Computed values

GGA-PBEsol predicts that Mg₂Zn₂SiGeO₈ (Imm2, no. 44) has a mass density of 4.891 g cm⁻³, a mean NN distance of 1.821 angstrom, a lattice parameter a of 5.773 angstrom, a cell parameter along the b axis of 5.847 angstrom, a cell parameter along the c axis of 8.209 angstrom and an average nearest-neighbor distance around Si (CN = 4) of 1.678 angstrom.